Simulation summary

We ran DFT (r2SCAN) on Ni6SiSb [P4/mmm] and found that its bulk modulus K is 209 GPa.
When L12 Fe3Ge is calculated with DFT (r2SCAN), the bulk modulus K is 170 GPa.
When pentalead tetraoxide sulphate [P2_1/c] is calculated with DFT (r2SCAN), the bulk modulus K is 29 GPa.
When Dy3SnC [Pm-3m] is calculated with DFT (r2SCAN), the bulk modulus K is 90 GPa.
We ran r2SCAN+rVV10 on SnLa3Te2 [Immm] and found that its bulk modulus K is 56 GPa.
When ZnAl [P4/nmm] is calculated with DFT (r2SCAN), the bulk modulus K is 91 GPa.
As measured, CuAlSe2 (chalcopyrite, I-42d) has a bulk modulus of 84 GPa. When CuAlSe2 [P42/m] is calculated with r2SCAN+rVV10, the bulk modulus K is 18 GPa.
When CuNi4Si [C2/m] is calculated with DFT (r2SCAN), the bulk modulus K is 212 GPa.